{"compound": "(10-11) Zr6Mn7 surface", "space_group": "R-3m", "system": "film 4.2 angstroms in thickness", "method": "HISS", "computed band gap [eV]": 0.00}
{"compound": "TiRuCoAl", "space_group": "F-43m", "method": "HSE06", "computed band gap [eV]": 0.80}
{"compound": "K2O", "space_group": "P4_2/mnm", "method": "DD-RSH-CAM", "computed band gap [eV]": 3.08}
{"compound": "Ti5PtZn2", "space_group": "I4/mmm", "method": "HISS", "computed band gap [eV]": 0.00}
{"compound": "(11-20) CuO2Br surface", "space_group": "R-3m", "system": "film 6.3 angstroms in thickness", "method": "HSE06", "computed band gap [eV]": 0.00}
{"compound": "ordered InAlTe2.5S0.5", "space_group": "Cm", "method": "rVV10", "computed band gap [eV]": 0.33}
{"compound": "Nb4W3", "system": "(0001) slab, approximately 13 Å thick, {111} in cubic notation", "method": "HSE06", "computed band gap [eV]": 0.00}
{"compound": "(100) Y4SiSe3 surface", "space_group": "I4/mmm", "system": "film 14.3 angstroms in thickness", "method": "HSE06", "computed band gap [eV]": 0.00}
{"compound": "(11-20) MnRhAs surface", "space_group": "P6_3mc", "system": "film 4.0 angstroms in thickness", "method": "PBEsol+DMFT", "computed band gap [eV]": 0.00}
{"compound": "(100) LaAu2GaSn surface", "space_group": "P4/nmm", "system": "film 6.8 angstroms in thickness", "method": "HSE06", "computed band gap [eV]": 0.00}
{"compound": "(010) B19′ TiPd surface", "system": "film 9.0 angstroms in thickness", "method": "HSE06", "computed band gap [eV]": 0.00}
{"compound": "AgNbSe3", "space_group": "Cmcm", "method": "LDA", "computed band gap [eV]": 0.00}
{"compound": "(11-20) BaAgZn2 surface", "space_group": "R3m", "system": "film 4.5 angstroms in thickness", "method": "PBEsol", "computed band gap [eV]": 0.00}
{"compound": "Rb4AlIn3Bi4H4", "space_group": "P3m1", "method": "LAK", "computed band gap [eV]": 0.36}
{"compound": "LaRh4Hg", "space_group": "F-43m", "method": "PBEsol+DMFT", "computed band gap [eV]": 0.00}
{"compound": "MgIn6Sn2", "space_group": "P-3m1", "system": "(0001) surface, 9.9 Å film", "method": "LDA (VWN)", "computed band gap [eV]": 0.00}
{"compound": "(111) body-centered cubic V surface", "system": "film 16.2 angstroms in thickness", "experiment": "bulk V (Im-3m): band gap = 0 eV (a metal, no gap)", "method": "HSE06", "computed band gap [eV]": 0.00}
{"compound": "Sm2O2S", "space_group": "P-3m1", "method": "mBEEF", "computed band gap [eV]": 0.00}
{"compound": "h-BN", "system": "two-dimensional (2D) nanosheet, 2-layer-thick film", "experiment": "BN (hexagonal, P63/mmc): band gap = 5.9 eV (monolayer, 298 K, approximate value)", "method": "HSE06", "computed band gap [eV]": 5.74}
{"compound": "(110) Ti2Pt2InBi surface", "space_group": "I-42d", "system": "film 6.6 angstroms in thickness", "method": "HISS", "computed band gap [eV]": 0.00}
{"compound": "In2B2PSb3", "space_group": "P-4m2", "method": "HSE06", "remark": "doubtful", "computed band gap [eV]": 0.24}
{"compound": "(100) Mg2C3 surface", "space_group": "Pnnm", "system": "film 15.8 angstroms in thickness", "method": "HSE12s", "computed band gap [eV]": 2.08}
{"compound": "(100) V2MoB4 surface", "space_group": "Immm", "system": "film 7.5 angstroms in thickness", "method": "r2SCAN", "computed band gap [eV]": 0.00}
{"compound": "(110) PdNi3B2 surface", "space_group": "Fmm2", "system": "film 5.6 angstroms in thickness", "method": "HSE06", "computed band gap [eV]": 0.00}
{"compound": "LiSrAs", "space_group": "Pnma", "system": "(010) surface, 11.2 Å film", "method": "HSE06", "computed band gap [eV]": 1.54}
{"compound": "(110) RuIr8 surface", "space_group": "I4/mmm", "system": "film 17.2 angstroms in thickness", "method": "HSE06", "computed band gap [eV]": 0.00}
{"compound": "ordered Mg0.25Cd0.25Zn0.5Te0.375Se0.625", "space_group": "Pm", "method": "HSE06", "computed band gap [eV]": 1.43}
{"compound": "MoO2Cl2", "space_group": "Pmc21", "system": "sheet, 1 layer", "method": "HISS+SOC", "computed band gap [eV]": 3.74}
{"compound": "(100) NpPd2Si2 surface", "space_group": "I4/mmm", "system": "film 4.0 angstroms in thickness", "method": "HISS", "remark": "not the ground state", "computed band gap [eV]": 0.00}
{"compound": "HfVS2Se2", "space_group": "C2/m", "system": "two-dimensional (2D) nanosheet, 1-layer slab", "method": "HISS", "computed band gap [eV]": 0.00}
{"compound": "Ba3Au4Cu2", "space_group": "C2/m", "method": "HISS", "computed band gap [eV]": 0.00}
{"compound": "(11-20) Al4NP3 surface", "space_group": "R3m", "system": "film 3.7 angstroms in thickness", "method": "HISS", "computed band gap [eV]": 3.39}